Simulation summary

When B hopping along Si⁰-Si²⁺-O at a Si(001)/SiO2 interface, model A (entry 24: Si-Si 2.32 Å, Si-O-Si 139°) with charge +1 is calculated with HSE06 (VASP, on a learned potential's structure), the energy change ΔE of the diffusion jump is -0.700 eV.
When P migration along the Si¹⁺–Si¹⁺–O path at the Si(110)/SiO<sub>2</sub> interface under -1.2% strain (model A, entry 29, Si–Si bond length 2.38 Å, Si–O–Si bond angle 143°) is calculated with HSE06, the energy change ΔE of the diffusion jump is 0.720 eV.